Calculated properties

La$_2$MoO$_5$ in I4/m, No. 87 was studied in r2SCAN+U, where its theoretical lowest direct bandgap equals 1.40 eV.

pyrochlore yttrium dititanate was studied in r2SCAN, where its theoretical lowest direct bandgap equals 3.30 eV.